Computed values

With RPBE-D3//r²SCAN+rVV10, we obtain for acetylacetone (enol) adsorbed on bare monoclinic WO3(001) (adsorbed without dissociation, 0.92/nm²) an adsorption energy (negative if bound) of -0.92 eV.

Calculations on HfCl4 on clean Si(100)-p(2×2) with buckled dimers (adsorbed without dissociation, 0.85/nm²) with RPA@PBEsol//r²SCAN+rVV10 (remark: not checked against measurements; at best metastable, as a reacted form is lower in r2SCAN+rVV10) yield an adsorption energy (negative if bound) of -1.43 eV.

With r²SCAN+rVV10//rev-vdW-DF2, we obtain for SiBr3CH3 adsorbed on Si-terminated tetragonal MoSi2(112) (remark: the same calculation in rev-vdW-DF2 missed its lab check) an adsorption energy (negative if bound) of -0.56 eV and a formation energy (against CH4(g), SiH4(g), HBr(g) and H2(g)) of -2.91 eV.

Calculations on benzotriazole adsorbed on amorphous Si3N4 with 4.3 NH2 and 4.3 NH per nm² (adsorbed without dissociation, 0.86/nm²) with ωB97M-V//r²SCAN+rVV10 (remark: not checked against measurements; one small patch, and a learned potential made the glass; the surface is metastable, as it has a lower form) yield an adsorption energy (negative if bound) of -1.12 eV.

With ωB97M-V//r²SCAN+rVV10, we obtain for CoCp(CO)2 adsorbed on hydroxylated anatase TiO2(001), with 4.7 terminal OH per nm² (coverage 0.78 per nm², intact) (remark: not checked against measurements; the real surface's reconstruction is left out) an adsorption energy (negative if bound) of -0.80 eV.

With ωB97M-V//r²SCAN+rVV10, we obtain for SiCl2 adsorbed on amorphous SiO2 with 4.1 OH per nm² (coverage 0.69 per nm², intact) (remark: the same calculation in r2SCAN+rVV10 missed its lab check; one small patch, and a learned potential made the glass; the surface is metastable, as it has a lower form; at best metastable, as a reacted form is lower in r2SCAN+rVV10) an adsorption energy (negative if bound) of -0.93 eV.

Calculations on Al(C2H5)Cl2 adsorbed on Al-terminated γ-TiAl(110) with optB88-vdW//rev-vdW-DF2 (remark: the same calculation in rev-vdW-DF2 missed its lab check) yield an adsorption energy (negative if bound) of -1.81 eV and a formation energy (against Al(s), CH4(g), HCl(g) and H2(g)) of -2.82 eV.

Calculations on MoF6 adsorbed on hydroxylated monoclinic HfO2(-111), with 2.3 terminal OH, 2.3 bridging OH and 2.3 H2O per nm² (coverage 0.76 per nm², intact) with RPBE-D3//r²SCAN+rVV10 (remark: not checked against measurements; a bond of the surface opens) yield an adsorption energy (negative if bound) of -1.22 eV.

With optB88-vdW//rev-vdW-DF2, we obtain for NH3* on NH-precovered Mo(110), 7.1 NH nm⁻² (in-plane cell area 1.12 nm²) (remark: the same calculation in rev-vdW-DF2 missed its lab check on clean surfaces; the layer rearranges into a lower form than its reference; the search may have missed a lower arrangement of the layer) an adsorption energy (negative if bound) of -0.73 eV and a change in adsorption energy from the clean surface (positive if weaker) of 0.39 eV.

Calculations on GaBr3 adsorbate on a hydroxylated α-Al2O3(0001) surface with a bridging OH coverage of 15.3 per nm² (adsorbed without dissociation, 0.73/nm²) with rev-vdW-DF2//r²SCAN+rVV10 (remark: not checked against measurements; counts from the monomer, though the vapour can be largely dimers) yield an adsorption energy (negative if bound) of -1.74 eV.

With rev-vdW-DF2//r²SCAN+rVV10, we obtain for NH2 adsorbed on a free sheet of graphene (coverage 0.77 per nm², intact) (remark: not checked against measurements) an adsorption energy (negative if bound) of -0.38 eV.

With RPBE//rev-vdW-DF2, we obtain for HCN(ads) on NbSi2(10-12) with Si termination (remark: the same calculation in rev-vdW-DF2 missed its lab check) an adsorption energy (negative if bound) of -1.36 eV and a formation energy (against CH4(g), NH3(g) and H2(g)) of 1.84 eV.

With vdW-DF2, we obtain for Ti(OiPr)4 adsorbed on bare Cu(111) (coverage 0.67 per nm², intact) (remark: the same calculation in r2SCAN+rVV10 missed its lab check) an adsorption energy (negative if bound) of -1.04 eV.

With ωB97M-V//r²SCAN+rVV10, we obtain for N2H4/β-Ga2O3(010) (clean surface) (adsorbed without dissociation, 0.73/nm²) (remark: the surface is metastable, as it has a lower form) an adsorption energy (negative if bound) of -3.21 eV.

Calculations on CoCp2 adsorbed on a free monolayer of MoS2, with one top S in 16 missing (adsorbed without dissociation, 0.72/nm²) with RPBE-D3//r²SCAN+rVV10 (remark: not checked against measurements; the gap nearly closes, so it's sensitive to the cell and method) yield an adsorption energy (negative if bound) of -1.19 eV.

With optB88-vdW//rev-vdW-DF2, we obtain for Ni/Si-terminated NiSi(111) with adsorbed C2H2 (remark: the same calculation in rev-vdW-DF2 missed its lab check) an adsorption energy (negative if bound) of -2.72 eV and a formation energy (against CH4(g) and H2(g)) of 1.71 eV.

Calculations on HCl on Si-terminated TiSi(210) (b < c < a setting) with r²SCAN+rVV10//rev-vdW-DF2 (remark: the same calculation in rev-vdW-DF2 missed its lab check) yield an adsorption energy (negative if bound) of -0.51 eV.

Calculations on Co/Si-terminated CoSi(100) with adsorbed SiI4 with optB88-vdW//rev-vdW-DF2 (remark: the same calculation in rev-vdW-DF2 missed its lab check; an adsorbate has partly split) yield an adsorption energy (negative if bound) of -3.48 eV and a formation energy (against HI(g), SiH4(g) and H2(g)) of -6.22 eV.

With vdW-DF2, we obtain for SiH3Cl on unpassivated, bare W(110) (adsorbed without dissociation, 0.88/nm²) (remark: the same calculation in r2SCAN+rVV10 missed its lab check; at best metastable, as a reacted form is lower in r2SCAN+rVV10) an adsorption energy (negative if bound) of -1.47 eV.

Calculations on CH3C(CH3)NH(ads) on nitrogen-terminated ε-TaN(10-11) with optB88-vdW//rev-vdW-DF2 (remark: the same calculation in rev-vdW-DF2 missed its lab check) yield an adsorption energy (negative if bound) of -3.00 eV and a formation energy (against CH4(g), NH3(g) and H2(g)) of 0.08 eV.

Calculations on HfCl4 adsorbed on TiN(111) with O occupying all sites of the next N layer (adsorbed without dissociation, 1.08/nm²) with rev-vdW-DF2 (remark: not checked against measurements; an idealized termination; at best metastable, as a reacted form is lower in r2SCAN+rVV10) yield an adsorption energy (negative if bound) of -0.40 eV.

With ωB97M-V//r²SCAN+rVV10, we obtain for SiCl4 adsorbed on Ge(100)-(2×1), with one OH and one H on each dimer, and every OH on the same side of the row (coverage 0.78 per nm², intact) (remark: not checked against measurements; at best metastable, as a reacted form is lower in r2SCAN+rVV10) an adsorption energy (negative if bound) of -0.59 eV.

Calculations on Al(N(CH3)2)2(Me-amd)* on Al–Ir-terminated IrAl(110) (Me-amd: N,N'-dimethylacetamidinate) with r²SCAN+rVV10//rev-vdW-DF2 (remark: the same calculation in rev-vdW-DF2 missed its lab check) yield an adsorption energy (negative if bound) of -3.13 eV and a formation energy (against Al(s), CH4(g), NH3(g) and H2(g)) of 4.64 eV.

With optB88-vdW//rev-vdW-DF2, we obtain for (CH3)2NNH2 adsorbed on Ru(0001) precovered with 1.9 (EtCp) per nm² (1.59 nm² cell) (remark: the same calculation in rev-vdW-DF2 missed its lab check on clean surfaces) an adsorption energy (negative if bound) of -1.23 eV.